Computed values

We ran PBEsol on a neutral nickel-on-germanium antisite in monoclinic Ni2GeSi (space group No. 11) (32-atom cell) and found that its density of states within about 0.4 eV of the Fermi level is 0.414 states/eV per atom.
When a neutral phosphorus-on-molybdenum antisite in trigonal MoNiP2 (space group No. 164) (under +0.8% of biaxial strain in the (0001) plane (on the ordered crystal's own axes), 36-atom cell) is calculated with PBEsol, the density of states within about 0.4 eV of the Fermi level is 0.364 states/eV per atom.
We ran PBE on substitutional titanium on the hafnium site (8-fold site) in hexagonal Hf5Si3N (space group No. 193) (1 in 20) and found that its density of states within about 0.4 eV of the Fermi level is 0.385 states/eV per atom.
We ran LDA on substitutional arsenic on the silicon site (next to 1 C) in trigonal CSi3 (space group No. 156) (1 in 27) and found that its density of states within about 0.4 eV of the Fermi level is 0.215 states/eV per atom.
When rock-salt niobium(IV) carbide (space group No. 225) is calculated with SCAN, the density of states within about 0.4 eV of the Fermi level is 0.355 states/eV per atom.
We ran PBE+D3(BJ) on a neutral W vacancy (site 3 of 3) in NbW3S4Se4 (space group P3m1) (36-atom cell) and found that its density of states within about 0.4 eV of the Fermi level is 0.406 states/eV per atom.
We ran revPBE on Ta2NbCN2 (space group Amm2) and found that its density of states within about 0.4 eV of the Fermi level is 0.236 states/eV per atom.
We ran PBE on Nb3CN2 (space group I4/mmm) and found that its density of states within about 0.4 eV of the Fermi level is 0.452 states/eV per atom.